Ag substituting for Ni at the (110) twin boundary in MnP-type NiSi, substituting on the most compressed Ni site, one solute atom per 0.68 nm² by r²SCAN (remark: not checked against measurements) -> segregation energy from a substitutional site in bulk NiSi (negative if bound) 0.15 eV